Calculated properties

formula, space group, system, theory, remark, result
monoclinic Hf2GeSi3, C2, "(100) surface, 4.4 Å thick layer", r²SCAN, -, density of states within about 0.2 eV of the Fermi level 0.500 states/eV per atom
B20 NiSi, P213, "(001) surface, 9.0 Å film", PBE, -, density of states within about 0.2 eV of the Fermi level 0.358 states/eV per atom
hexagonal Pt2Si3, P6_3/mmc, "(11-20) surface, 5.9 Å thick layer", PBE, doubtful, density of states within about 0.2 eV of the Fermi level 0.371 states/eV per atom
monoclinic Sn2Ni3Cu2, C2/m, "(001) surface, 9.7 Å thick layer", LDA, -, density of states within about 0.2 eV of the Fermi level 0.704 states/eV per atom
Pb2Si, Imm2, "(010) surface, 13.9 Å film", LDA, "doubtful: the cells may differ in a second way, such as a distortion that only some of them made, so their differences needn't come from the stated change", density of states within about 0.2 eV of the Fermi level 0.328 states/eV per atom
LiLu2Pt, Fm-3m, "(110) surface, 7.2 Å film", PBEsol, -, density of states within about 0.2 eV of the Fermi level 0.868 states/eV per atom
tetragonal AlNiRuTi, P4mm, "(110) surface, 6.4 Å thick layer", PBEsol, -, density of states within about 0.2 eV of the Fermi level 0.484 states/eV per atom
Rh5Ir, -, "thin (100)-oriented layer, parent-cubic {111} orientation, thickness of about 13 Å, with replacement of the outermost rhodium by platinum", PBE, doubtful, density of states within about 0.2 eV of the Fermi level 1.426 states/eV per atom
orthorhombic NiCo2Ir, Pmmm, -, PW91, not the ground state, density of states within about 0.2 eV of the Fermi level 1.497 states/eV per atom; mean Fermi velocity 2.442 10⁵ m/s; spin polarisation near the Fermi level -33.34 %; largest spin moment on one atom 1.624 μB
nickel monoaluminide, -, "thin (11-20)-oriented layer, parent-cubic {110} orientation, thickness of about 8 Å, with replacement of the outermost aluminum by indium", PBE, -, density of states within about 0.2 eV of the Fermi level 0.714 states/eV per atom
NbWSe4, C2/m, "sheet, 2 layers", r2SCAN+rVV10, -, density of states within about 0.2 eV of the Fermi level 0.499 states/eV per atom
rhombohedral silver indium telluride, R-3m, "(11-20) surface, 8.4 Å thick layer", optB88-vdW, -, density of states within about 0.2 eV of the Fermi level 0.332 states/eV per atom
CoSi2, -, "(110) film, about 11 Å thick, with Cu for the outermost Si", PBEsol, -, density of states within about 0.2 eV of the Fermi level 0.559 states/eV per atom; spin polarisation near the Fermi level -3.84 %; largest spin moment on one atom 0.404 μB
cubic CoMoTa2, Fm-3m, -, LDA, -, density of states within about 0.2 eV of the Fermi level 0.868 states/eV per atom; mean Fermi velocity 3.038 10⁵ m/s; spin polarisation near the Fermi level 25.72 %; largest spin moment on one atom 0.769 μB
NiSi2, P-3m1, "(0001) surface, 21.2 Å film", revPBE, -, density of states within about 0.2 eV of the Fermi level 0.433 states/eV per atom
α-Sn, Fd-3m, -, r2SCAN+SOC, doubtful, density of states within about 0.2 eV of the Fermi level 0.054 states/eV per atom
face-centered cubic platinum, -, "(001) surface, 11.8 Å thick layer", PBEsol, -, density of states within about 0.2 eV of the Fermi level 1.785 states/eV per atom
FeB-type HfSi, Pnma, "(010) surface, 5.7 Å film", PBE, -, density of states within about 0.2 eV of the Fermi level 0.385 states/eV per atom
orthorhombic NbTa2CN2, Amm2, "(010) surface, 13.8 Å thick layer", PBE, -, density of states within about 0.2 eV of the Fermi level 0.401 states/eV per atom
AuCuSn8, C222, "(010) surface, 12.2 Å film", PBE, -, density of states within about 0.2 eV of the Fermi level 0.514 states/eV per atom
MnP-type ZrTe, Pnma, "(001) surface, 14.1 Å film", LDA, -, density of states within about 0.2 eV of the Fermi level 0.826 states/eV per atom
CoPt, R-3m, "(11-20) surface, 5.3 Å film", PBEsol, -, density of states within about 0.2 eV of the Fermi level 1.253 states/eV per atom; spin polarisation near the Fermi level -72.57 %; largest spin moment on one atom 2.023 μB
orthorhombic Mo2CSi, Pmn2_1, -, r²SCAN, -, density of states within about 0.2 eV of the Fermi level 0.544 states/eV per atom
face-centered cubic iridium, -, "(110) surface, 4.1 Å thick layer", LDA, -, density of states within about 0.2 eV of the Fermi level 1.655 states/eV per atom